DFT results

- shorted metal-ferroelectric-metal structure of Pca2_1 Hf0.5Zr0.5O2(001) with Mo-terminated MoN(0001) as top and bottom electrodes, 8 cation planes thick, ordered alloy, NiAs-type MoN strained to fit the film, abrupt single-domain model, polarization counted from cubic fluorite: r2SCAN+rVV10 (remark: not checked against measurements; the electrode is strained by up to 8.1%) polarization along the film normal for the mid-film structure at zero electric field, with respect to cubic fluorite 63.2 μC/cm2, dielectric displacement at the film centre 65.2 μC/cm2, out-of-plane strain ε_33 at the film's midplane (reference: bulk at the same in-plane lattice) -0.4 %
- pristine Ru(0001) surface, reaction Co(C5H5)(CO)* → Co(C5H5)* + CO* (further dissociation; following CoCp(CO)2 → Co(C5H5)(CO)* + CO*; the grafted Co is bonded to three Ru of the surface), 1.01 nm² cell: r2SCAN+rVV10 ZPE correction to the reaction energy 0.00 eV
- gas-phase reaction Hf(MeCp)2Me(OMe) + HF → Hf(MeCp)2F(OMe) + CH4: r2SCAN-D4//PBE0-D3(BJ) (remark: not checked against measurements; the barrier from the reactants' complex may be much higher) H_TS − ΣH(separated reactants) at 298 K, one step -7.6 kJ/mol
- the aqueous half-reaction [RuF2(H2O)4]⁺ + e⁻ ⇌ [RuF2(H2O)4]: ωB97M-V/SMD//B3LYP-D4 with 12 explicit outer waters (remark: the method's mean absolute error on like measurements is 0.19 V) standard reduction potential vs. SHE -0.12 V
- amorphous InZnO_x (In/Zn = 1/5), O atom (of a hydroxyl; neighbours Zn at 1.96 Å (which has 4 O), Zn at 1.97 Å (4 O); H at 0.967 Å; 0.97 Å from the defect) at interstitial H (charge -1; as a hydroxyl; nearest metals Zn at 2.4 Å, Zn at 2.4 Å, Zn at 2.6 Å, Zn at 2.8 Å and Zn at 2.9 Å): LAK ΔSCF on r2SCAN geometries (remark: a learned potential made the glass; it may ionize in a larger cell; metals trap two of the electrons, and in HSE06 such forms are almost never as stable as charge +1; includes a lasting rearrangement of the glass; without the cell's charged background, about 0.2 eV higher per unit of positive charge) E_B(O 1s) − ⟨E_B(O 1s, defect-free film)⟩ 1.47 eV
- amorphous SiO2 film surface with an areal OH density of 4.1/nm², tricarbonyl(1,3-cyclohexadiene)ruthenium adsorbed on a full inhibitor layer of bis(dimethylamino)dimethylsilane (bound by SiMe2(NMe2)2 + H* → SiC4H12N* + C2H7N; 2.1 per nm²), 1.45 nm² cell: HSE06-D3(BJ)//r2SCAN+rVV10 (remark: not checked against measurements; one patch of a glass that a learned potential made; the slab has a lower form) ΔE_ads for the molecularly adsorbed state (negative = stable) -0.79 eV
- benzene adsorbed on bare θ-TaN(0001), ending in Ta, coverage 1.12 per nm², intact: r2SCAN+rVV10 (remark: this method missed its lab check; the surface is metastable, as it has a lower form) adsorption energy, defined as E(adsorbate/surface) − E(surface) − E(free adsorbate) -3.97 eV
- reaction Al(N(CH3)2)2(EtCp)* → Al(N(CH3)2)2* + (EtCp)* on Al/Co-terminated CoAl(110): rev-vdW-DF2 (remark: this method puts whole depositions too far uphill) reaction energy with each species adsorbed separately -0.18 eV
- bare Cu2O(111) surface, ordered monolayer of the carboxylic acid C3H6O2 (R-COOH → RCOO* + H*, R = ethyl, H* on a surface anion), 4.84 molecules per nm², 3 per cell: rev-vdW-DF2 (remark: a non-stoichiometric surface may be more stable; not every molecule is bonded to the surface; protons moved, so the layer isn't quite the equation's product; includes a rearrangement of the surface) mean count of surface attachment bonds 1 per molecule, mean bond length between adsorbate O and surface Cu 2.05 Å
- TaF5 adsorbed on Ir(111)-(2×2)-O with 0.25 ML O in fcc hollows, coverage 0.98 per nm², intact: r2SCAN+rVV10 (remark: a bond of the surface opens) adsorbate net charge from Bader analysis -0.16 e, work function change upon adsorption 0.99 eV
- gaseous Ti(CF3)(OMe)3, name: trimethoxo(trifluoromethyl)titanium: ωB97M-V//ωB97X-D3(BJ) (remark: not checked against measurements) ionisation energy (vertical) 10.11 eV, adiabatic IP 8.89 eV, electron affinity at the fixed neutral geometry 0.05 eV, electron affinity E(optimized neutral) − E(optimized anion) 1.21 eV, anion vertical detachment energy 2.10 eV
- zinc blende InP (space group F-43m), interstitial hydrogen neighboring a beryllium-for-indium substitution, charge 0, C3v symmetry, local vibrational mode: the 4th highest of 7 found about its light atoms, mostly of atoms other than the defect's H and Be: r2SCAN (remark: further local modes may be missing; may lie within the host's longitudinal optical band) KE(defect Be)/KE(mode) 0.04
- free-standing ZrO2 slab (parent phase: polar orthorhombic Pca21, orientation: (001), cation layers: 6), polar axis c, with 1 × (3 O replaced by 2 N) on each face per 27 Å² cell, faces named by its polarization as cut: r2SCAN on r2SCAN+rVV10 geometries (remark: not checked against measurements) total energy of the corresponding bulk phase relative to the bulk m-phase (P21/c) 50.0 meV per cation
- gas-phase dissociation InH(OtBu) → InH + OtBu: B2GP-PLYP-D3(BJ)//ωB97X-D3(BJ) (remark: not checked against measurements) ΔE_diss(0 K) 2.00 eV
- Mo3Si (space group Pm-3n), substitutional O (O_Si) in the off-centre configuration: RPBE + defect scattering theory (remark: not checked against measurements) Δρ_0/c in the dilute limit 16.9 μΩ cm per at.%
- bixbyite In2O3, palladium-for-indium substitution, on the 8a site with 6 O neighbours at a mean 2.18 Å: HSE06 zero-phonon line energy E_ZPL for capture of a hole by the defect with charge 0 2.27 eV, reorganization energy for hole capture by the q = 0 defect 1.14 eV, mean phonon energy of the q → q + 1 hole-capture transition with q = 0 52 meV, lower bound on the Huang–Rhys factor S for hole capture in charge state 0 21.9, classical hole capture barrier (q = 0) 0.28 eV, vertical emission energy for radiative hole capture by the 0 state 1.12 eV
- gas-phase reaction Al(CH3CH(CH3)O)(CH3)2 + cyclo[NHSiH2NHSiH2] → Al(cyclo[NSiH2NHSiH2])(CH3CH(CH3)O)(CH3) + CH4, second reactant: a molecular model of a silazane ring of two Si; surface modeled: silicon nitride: PW6B95-D3(BJ)//ωB97X-D3(BJ) (remark: not checked against measurements; a structure keeps a stray imaginary mode) ΔH_rxn at 298 K -122.3 kJ/mol
- m-HfO2, sulfur-for-oxygen substitution, on the O site with 3 Hf neighbours at a mean 2.08 Å, net spin 1 μB at charge +5 and 0 μB at charge +4: DD-r2SCAN (remark: it has rearranged away from the named sites; one charge is never the lowest (negative U); the same atoms are lower as another defect; an unsure charge correction; the host also self-traps holes; such barriers missed their lab check, and real ones can be far lower) classical hole trapping barrier from configuration-coordinate potential energy curves, defect charge +4 before capture 0.09 eV, hole capture barrier from Marcus theory (initial charge state +4) 0.07 eV
- a free-standing (10-10) film of 12 cation layers cut from α (corundum, R-3c) Al2O3, indexed on a 4.8 × 4.8 × 13.0 Å cell, with 2 × (O added as a peroxide) on each face per 62 Å² cell: r2SCAN+rVV10 (remark: not checked against measurements; rough) energy of an S = 1 state with respect to the S = 0 state 3.3 eV
- gas-phase reaction SiF3(NEtMe) → SiHF3 + MeN=CHMe: transition-state theory on CCSD(T)//PBE0-D3(BJ) (remark: not checked against measurements) log10 of the high-pressure-limit rate constant in s⁻¹ at 200 °C -20.8, log10 of the high-pressure-limit rate constant in s⁻¹ at 300 °C -14.9, log10 of the high-pressure-limit rate constant in s⁻¹ at 400 °C -10.7
- Cl-covered Si(001)-2×1, reaction AsH3(g) + Cl* → AsH2* + HCl(g) (exchange with a surface group; the two bonds swap partners) at a surface Si atom, 2.36 nm² cell: r2SCAN+rVV10 d_As–Si (newly formed bond, final state) 2.38 Å
- V2AlC (space group P63/mmc), Ru migration by the interstitial mechanism: PBEsol on r2SCAN geometries (remark: not checked against measurements) activation energy for migration within the (001) plane 0.41 eV, upper bound on the migration barrier for three-dimensional diffusion 6.08 eV, E_sol of Ru at the highest saddle point (μ_Ru = E_bulk) 3.48 eV
- vacuum-separated Hf0.5Zr0.5O2 (110) slab containing 8 cation layers and constructed from the monoclinic structure (space group P21/c), Hf and Zr in alternate planes, in-plane lattice relaxed, with areas as cut, bare: r2SCAN+rVV10 (remark: not checked against measurements; the k-mesh can miss a band edge) χ (bulk CBM, two-surface average) 1.88 eV
- TiF4 + SiCl2 → Ti(SiCl2F)F3 (insertion, gas phase): ωB97X-D3(BJ) ΔS‡(298 K, 1 bar) relative to separated reactants on the singlet surface -153.1 J/(mol K), ZPE contribution to ΔH‡ relative to the separated reactants on the singlet surface 2.1 kJ/mol